Simulation summary

| Compound | Symmetry | Theory | Remark | Hole conductivity effective mass (directional harmonic mean) [m₀] |
|---|---|---|---|---|
| Al2GaIn3N6 | P3m1 | optB88-vdW | - | 0.316 |
| CdCrF4 | I4/mcm | LDA+U | doubtful | 3.590 |